SnGeSc4S8 in R3m, #160, using the SnGeSc4Se8 cell parameters by LMBJ → calculated minimum direct band gap 1.757 eV
fergusonite LuNbO4, -2% axial strain in the [010] direction by HSE12s+SOC (remark: doubtful) → average electron effective mass 1.46 m0